DFT results

formula; space group; case; method; remark; result
one HCl molecule on a suspended h-BN monolayer with an H-passivated 13-atom hole (three rings sharing one B), one H on each of its 9 rim atoms; -; -; RPBE-D3(0) on r²SCAN+rVV10 geometries; "r2SCAN+rVV10 missed its lab check on the few such cases measured; partly strain, at r2SCAN+rVV10's lattice constant; only a gas that has settled in a well meets a barrier"; saddle-point energy for passage through the sheet, referenced to the gas phase -0.24 eV
Ta5N6; P63/mcm, No. 193; oxygen trapped by the nitrogen vacancy; RPBE on rescaled r²SCAN geometries; "not checked against measurements; the real crystal is probably full of vacancies, unlike this ideal one"; "log10 of the vacancy-to-host-atom ratio at which half of the oxygen is trapped at 100 °C -58.4; log10 of the vacancy-to-host-atom ratio at which half of the oxygen is trapped at 400 °C -32.6; log10 of the vacancy-to-host-atom ratio at which half of the oxygen is trapped at 800 °C -20.7"
the reaction HCHO* → HCO* + H* on Ru(0001) precovered with 9.8 CO per nm²; -; 1.02 nm² cell; RPBE//rev-vdW-DF2; any barrier to entering the layer is left out; apparent activation barrier, referenced to the gas-phase reactant 0.47 eV
β-Ga2O3 (010) surface without adsorbates; -; "surface Ga atom (bonded to H and 3 O; 0.2 Å above the adsorbate-free surface's top heavy atom) beside reacted SiH3(NiPr2) (split into C6H16NSi (on Ga and O) and H (on Ga)), coverage 0.73 per nm²"; HSE06 ΔSCF on r²SCAN+rVV10 geometries; "its lab check passed, but had no case like this; the surface is metastable, as it has a lower form; its calibration, in a metal, may not carry over; other products may be lower"; Ga 2p3/2 core ionization energy (relative to the vacuum level of the surface with no adsorbate, calibrated using one experimental peak) 1122.97 eV
bare Mo(110) surface; -; Si atom (bonded to O and 3 C) of intact adsorbed SiMe3(OH), coverage 0.89 per nm²; RPBE ΔSCF on r²SCAN+rVV10 geometries; "not checked against measurements; the hole is probably overscreened in this small cell"; core-level Si 2p3/2 binding-energy shift (relative to Si bonded to O and 3 C in gaseous SiMe3(OH), after adding the adsorbate-free surface's work function) -0.35 eV
bare Co(0001) surface; -; "surface Co atom (bonded to 9 Co, and to O of the adsorbate; 0.1 Å above the adsorbate-free surface's top heavy atom; one of 4 alike) beside the adsorbed product of the step O2 → O* + O* (O2 dissociates at its O-O bond), coverage 1.19 per nm²"; r²SCAN on r²SCAN+rVV10 geometries; the product may have lower forms; "net Bader charge of the cobalt atom in the ground state 0.28 e; final-state Bader charge of Co, including the core-hole charge 0.12 e; ground-state μ_spin(Co) 1.91 Bohr magnetons; local spin magnetic moment on Co in the core-hole state 0.58 Bohr magnetons"
4H-SiC(0001), with one OH on each top Si atom; -; ordered monolayer of the silanetriol C7H10O3Si (O-H* + R-Si(OH)3 → O-Si(OH)2R* + H2O, R = benzyl), 3.49 molecules per nm², 2 per cell; rev-vdW-DF2; "this kind of calculation missed its lab check; on the hexagonally stacked one of this polytype's two terraces; the silanes aren't cross-linked"; molecular layer thickness, taken as the vertical distance from the uncoated surface's top atom to the layer's top atom, H not counted 6.7 Å
NbAl3; I4/mmm, No. 139; D022 structure, in tension along [111], other stresses relaxed; DFT-r2SCAN; past the first instability in r2SCAN; "volumetric strain at a tensile strain of 15% 10.4 %; volumetric strain at a tensile strain of 17.5% 11.9 %; volumetric strain at a tensile strain of 20% 13.4 %; volumetric strain at a tensile strain of 22.5% 14.7 %; volumetric strain at a tensile strain of 25% 16.3 %; volumetric strain at a tensile strain of 27.5% 17.6 %"
one In atom on free-standing pristine monolayer 1H-MoS2, at 2% biaxial tension; -; where it lands; r²SCAN+rVV10; -; "q_Bader(In) 0.74 e; closest In–S distance 2.88 Å"
RuO4 adsorbed on bare Al(111); -; coverage 0.91 per nm², intact; rev-vdW-DF2; at best metastable, as a reacted form is lower in r2SCAN+rVV10; minimum O-Al distance between adsorbate O and surface Al 1.75 Å
N2O adsorbed on fluorinated bixbyite In2O3(111), with 3.4 bridging F per nm²; -; coverage 0.56 per nm², intact; r²SCAN+rVV10; not checked against measurements; adsorption energy E_ads (negative = exothermic) -0.46 eV
alpha-Al2O3; -; Zn-for-Al substitution adjacent to a Zr-for-Al substitution, charge -1, spin 1/2, about C1 symmetry, nucleus: Al with 6 O at 1.78 to 2.01 Å, 3.64 Å from the atom with the most spin; DD-PBE0 on HSE06 geometries; the isotropic part lacks core polarization; "isotropic ²⁷Al HFCC 23.4 MHz; ²⁷Al dipolar hyperfine coupling b (A∥ = a_iso + 2b) 1.20 MHz"
amorphous InGaZnO4 surface with 6.9 OH groups per nm²; -; band of the O-H stretch of hydrogen-bonded OH bonded to Si (one mode per cell) at the reacting site after the step O-SiH2(NEt2)* + H2O → O-SiH2(OH)* + HNEt2 (earlier: SiH2(NEt2)2 binds at O-H and loses NEt2 as HNEt2), 1.2 nm² cell; r²SCAN+rVV10; "such values missed their lab check in r2SCAN+rVV10; one small patch, and a learned potential made the glass; the product may have lower forms"; "harmonic frequency ω 3065 1/cm; harmonic freq. (deuterated, H → D) 2240 1/cm"
amorphous oxide of In and Zn in the atomic ratio 1:5; -; O atom (neighbours Zn at 1.90 Å (which has 4 O), Zn at 1.93 Å (4 O), Zn at 1.95 Å (4 O), Zn at 1.97 Å (4 O)), defect-free, quenched sample 5, 1 eV broadening, energy scale calibrated to ZnO's measured peak; r²SCAN with a full core hole; "not checked against measurements; a learned potential made the glass"; "σ_peak (O K-edge absorption, 1st of 3 peaks) 1.00 Mb; O K-edge XAS peak cross-section (peak 2 of 3) 0.49 Mb; O K-edge XAS peak height (absolute cross section, 3rd of 3 peaks) 0.52 Mb"
atomic N on OCH3-covered α-cristobalite SiO2(101) (4.9 per nm²); -; coverage 0.61 per nm²; r²SCAN+rVV10; "not checked against measurements; at best metastable, as a reacted form is lower in r2SCAN+rVV10"; "adsorption energy E_ads (negative = exothermic) -0.09 eV; binding energy relative to ½ N2 (negative = more stable than ½ N2) 4.70 eV"
bond-breaking step BH3* → BH2* + H* on chlorine-precovered iridium (111), 7.8 Cl nm⁻²; -; 1.03 nm² cell; harmonic transition-state theory on r²SCAN+rVV10//rev-vdW-DF2; "the same calculation in rev-vdW-DF2 missed its lab check on clean surfaces' barriers; the layer rearranges into a higher form than its reference, and a lower one may exist; an adsorbed state may be short-lived; the search may have missed a lower arrangement of the layer; the saddle is mainly another motion than the bond's breaking; further bonds break past the saddle"; lg(k_rev/s⁻¹) at 300 °C, site-normalised, unit coverages 13.0
Y diffusion along the coincidence interface of Rh(111) with Ti-terminated TiN(111); -; matched at 16:13 surface cells, rotated by 13.9°, TiN strained by -0.4% and -0.4%; RPBE; "the same calculation in r2SCAN missed its lab check; an idealized interface"; "diffusion activation energy along [-101], including any defect formation 2.61 eV; diffusion activation energy along [1-21], including any defect formation 2.61 eV; activation energy in the easiest direction minus the bulk value -0.29 eV; activation energy in the easiest direction minus the bulk value, plus the segregation energy -0.57 eV"
SiH2I2 adsorbed on a silicon-terminated TaSi2(10-12) slab precovered with 7.9 bromine atoms per nm²; -; 1.53 nm² cell; rev-vdW-DF2; "this method missed its lab check on clean surfaces; the surface itself rearranges; an adsorbed state may be short-lived; it may split as it lands; the layer has a lower arrangement that the search missed; may include a further rebuilding of the surface"; E_ads (negative if bound) -0.44 eV
scission of Si3H8* into SiH3SiH2* and SiH3* on Si-terminated TiSi2 (111) in the C54 structure, precovered with 10.3 CH3 per nm²; -; 1.36 nm² cell; harmonic transition-state theory on RPBE//rev-vdW-DF2; "the layer has a lower arrangement that the search missed; the surface itself rearranges; may include a further rebuilding of the surface; only an estimate, as no saddle converged"; log10 of the reactive sticking probability at 300 °C, assuming no blocking by the layer -34.6
NbN; P-6m2, No. 187; Pd-for-Nb substitution; RPBE on r²SCAN geometries; not checked against measurements; dissolution energy of Pd with elemental bulk Pd and Nb as reference states 3.66 eV
3R-MoS2; R3m; Bi on S's site, on the 3a site with 3 Mo neighbours at a mean 2.40 Å; r²SCAN+rVV10; -; "number of unpaired electrons in the 0 charge state 1; number of unpaired electrons in the -1 charge state 0.0; μ_Bi in the PAW sphere at defect charge state q = 0 0.17 Bohr magnetons"
bare monoclinic HfO2(-111); -; reaction H2S → SH* + H* (dissociative adsorption), 1.31 nm² cell; r²SCAN+rVV10; -; "ZPE contribution to Ea (from the adsorbed state) -0.04 eV; ZPE(TS) − ZPE(separated reactants) 0.03 eV; ZPE(adsorbed pre-reaction complex) − ZPE(separated reactants) 0.07 eV; zero-point energy correction to ΔE_rxn (separated reactants → product) 0.13 eV"
(100) LiF surface; -; ligand transfer F* + GaCl3 → Cl* + GaFCl2, which hands Cl to a top Li atom (originally bonded to 5 F), 1.18 nm² cell; rev-vdW-DF2//r²SCAN+rVV10; not checked against measurements; "adsorption energy before reaction (negative if bound) -1.04 eV; overall reaction energy for the lowest-energy surface structure found, separated reactants to separated products 0.71 eV"
substrate-free GeO2 film (tetragonal rutile, P42/mnm) with (110) orientation and 4 layers of cations; -; 2×1 cell, with 1 × (3 O replaced by 2 N) on each face per 36 Å² cell; r²SCAN+rVV10; "not checked against measurements; rough"; singlet-to-triplet excitation energy 2.2 eV
substitutional P at the Al site of the Σ5 (210)[001] symmetric tilt grain boundary in CsCl-type NiAl; -; one solute atom per 0.73 nm²; RPBE; not checked against measurements; Rice-Wang change in cleavage work per impurity atom (negative when embrittling), impurity at its minimum-energy site on either cleaved surface -1.01 eV
Ru(PF3) adsorbed on Ru/Si-terminated CsCl-type RuSi(110) precovered with 6.2 P per nm²; -; 0.97 nm² cell; r²SCAN+rVV10//rev-vdW-DF2; the same calculation in rev-vdW-DF2 missed its lab check on clean surfaces; "formation energy taking Ru(s), HF(g), PH3(g) and H2(g) as the reference states -2.57 eV; change in adsorbate binding energy from the clean surface (positive = weakened, negative = strengthened) -1.01 eV"
H3PO4-induced rupture of the Si-O linkage in the Si(CH2OH)(OH)2-OSiH3 cluster (a model of a low-k film or a silane monolayer) in aqueous solution; -; 3 further explicit waters, etchant at 1 mol/L, associative path; ωB97M-V/C-PCM//B3LYP-D4; this method missed its lab check; "ΔG(separated reactants → reactant complex) at 25 °C 6.1 kJ mol⁻¹; Gibbs free energy at 25 °C of adduct intermediate Int1 referenced to the infinitely separated reactants 49.0 kJ mol⁻¹; free energy of the hydrogen-transfer transition state TS2 with respect to the isolated reactants at 25 °C 61.6 kJ mol⁻¹; Gibbs free energy change from the separated reactants to the second intermediate, an adduct, at 25 °C 49.7 kJ mol⁻¹; TS3 free energy vs. free reactants (Si-O bond rupture, 25 °C) 53.2 kJ mol⁻¹; Gibbs free energy change from the separated reactants to the product complex at 25 °C 21.8 kJ mol⁻¹"
Si; Fd-3m; interstitial Ru at the 90° Shockley partial, Burgers vector 1/6⟨112⟩, line along ⟨110⟩, glide plane (111), core structure: glide set, with the single-period reconstruction, one defect per 15.4 Å of line; HSE06 on r²SCAN geometries; not checked against measurements; "most stable charge state at the dislocation core with the Fermi level at mid-gap 0.00 e; thermodynamically stable defect charge state in bulk, midgap Fermi level 0.00 e; +1/0 charge-state transition energy in the bulk crystal, away from the dislocation, referenced to the bulk valence band edge 0.12 eV; 0/-1 charge-state transition energy in the bulk crystal, away from the dislocation, referenced to the bulk valence band edge 1.14 eV"
Re; P63/mmc, No. 194; freestanding 1.05-nm-thick (10-11)-oriented thin film, 10 atomic layers, both faces Re-terminated and cut 0.35 Å above the next layer, 300 K, current along [1-210]; PBEsol + non-self-consistent spin-orbit coupling on rescaled r²SCAN geometries; not checked against measurements; "ballistic conductance per unit width at E − EF = -0.2 eV 12.8 G₀/nm; ballistic conductance per unit width at E − EF = -0.1 eV 12.7 G₀/nm; ballistic conductance per unit width at E − EF = +0.1 eV 13.3 G₀/nm; ballistic conductance per unit width at E − EF = +0.2 eV 14.5 G₀/nm"
aqueous conversion of [Sn(C2H7O7P2)(H2O)4]⁺ (roughly square pyramidal, singlet, ligand bound by 1 phosphoryl O, protonated at alcohol O and phosphoryl O ×3) to [Sn(C2H7O7P2)(H2O)3]⁺ (seesaw, singlet, ligand bound by 1 phosphoryl O, protonated at alcohol O and phosphoryl O ×3); -; "balanced by liquid water; ligand, in any protonation state: 1-hydroxyethane-1,1-diphosphonate"; LC-ωPBE-D3(BJ)/SMD//B3LYP-D4 with no outer waters; not checked against measurements; standard ΔG at 25 °C -6.5 kJ mol⁻¹
AlH(CH3)Cl adsorbed on Al/Cu-terminated θ-CuAl2 (101) slab; -; -; rev-vdW-DF2; -; "ΔZPE of adsorption 0.04 eV; total net Bader charge summed over the adsorbate atoms -0.36 e; ΔΦ upon adsorption (1 adsorbate per 1.41 nm²) -0.01 eV; maximum harmonic vibrational wavenumber of the adsorbate 3020 1/cm"
atomic H adsorbed on Si-terminated CoSi2(111) precovered with 10.8 H per nm²; -; 1.12 nm² cell; rev-vdW-DF2; -; nearest surface Si distance from adsorbate H 1.50 Å